Q: What does RPBE ΔSCF on r2SCAN+rVV10 geometries give for a surface Pt atom (bonded to 9 Pt, and to C of the adsorbate; 0.2 Å above the adsorbate-free surface's top heavy atom) beside the adsorbed product of the step ZnEt2 → ZnEt* + Et* on adsorbate-free Pt (111) facet (coverage 0.94 per nm²) (remark: its lab check passed, but had no case like this; the program warned about the relaxation's electronic state; the product may have lower forms)?
A: The BE(Pt 4f7/2) relative to the Fermi edge with single-line experimental calibration is 71.43 eV and the Pt 4f7/2 core-level shift with respect to the substrate line is 0.36 eV.